Computed values

compound; case; method; remark; total electron-impact ionization cross section at 10 eV [Å²]; total electron-impact ionization cross section at 12 eV [Å²]; total electron-impact ionization cross section at 15 eV [Å²]; total electron-impact ionization cross section at 20 eV [Å²]; total electron-impact ionization cross section at 30 eV [Å²]; total electron-impact ionization cross section at 50 eV [Å²]
gaseous Sn(NH2)4; name: tetraamidotin; binary-encounter-Bethe (BEB) theory on Hartree-Fock orbitals with an ωB97M-V threshold; not checked against measurements; 0.209; 0.842; 2.30; 5.16; 9.43; 13.1
gaseous Si(nBu)F2; name: butyldifluorosilicon; binary-encounter-Bethe (BEB) theory on Hartree-Fock orbitals with an ωB97M-V threshold; not checked against measurements; 0.189; 0.406; 1.23; 3.86; 8.62; 13.0